La2NiCuAs2 (P-6m2, #187) by r2SCAN+rVV10 => density of electronic states g(E) within roughly 0.4 eV on either side of the Fermi level 0.588 states/eV per atom
ordered Ga0.5In0.5P0.25As0.75 (Pmm2, #25) by r2SCAN meta-GGA => m_h* (harmonic average over directions) 0.091 m0
TiHfCN (C2/m, #12) by PET-OMAD-S (machine-learned potential) => mean atomic volume 10.7 Å³ per atom
Sn2Cd2SeSTe2 (Pm) by rev-vdW-DF2 => mean atomic volume 27.7 Å³ per atom
Y2CuInC (P4/mmm, #123) by DFT (PBEsol) => formation energy per atom -0.28 eV atom⁻¹
Ca2Pd2In (Immm) by r2SCAN meta-GGA => formation energy per atom -0.75 eV atom⁻¹
CrSCl, sheet, two layers, turned 180°, Cl over Cr by r2SCAN+rVV10 => largest local magnetic moment (spin contribution) 2.920 Bohr magnetons, interlayer binding energy E_b of the two sheets 0.232 J m⁻²
HfTiFe3As2 (R3m, #160), (2,2) superlattice by vdW-DF2 (remark: doubtful: it includes the strain energy of another functional's geometry) => formation energy per atom -0.17 eV atom⁻¹
LaCN2Br (P21/m) by DFT (PBEsol) => mean atomic volume 16.4 Å³ per atom
MnCu (Pmmm, #47), (1,1) superlattice by DFT (PBEsol) => density of electronic states g(E) within roughly 0.4 eV on either side of the Fermi level 1.005 states/eV per atom, spin polarisation in the vicinity of the Fermi level -1.85 %, largest local magnetic moment (spin contribution) 2.570 Bohr magnetons
Ti3SnN (Cmcm, #63) by HISS+SOC => calculated electronic band gap 0.00 eV
Ag2ScAlO4 (P2/m, #10), (1,1) superlattice by mBJ => m_h* (harmonic average over directions) 1.108 m0